Simulation summary

Formula	Method	Remark	Specific resistance [fΩ m²]	Mean reflection coefficient for electrons [%]	Conductance per area from the Landauer formula [×10¹⁵ S/m²]
Σ21 (541)[-111] symmetric tilt grain boundary in CsCl-type IrAl	PBEsol + Landauer transport	the same calculation in r2SCAN missed its lab check on pure metals' clean boundaries; may not be converged	8.16	72.7	0.08904
the Σ61 (11 1 0)[001] symmetric tilt grain boundary in bcc Ta	PBEsol with spin–orbit coupling + Landauer transport	the same calculation in r2SCAN missed its lab check	0.310	35.9	1.159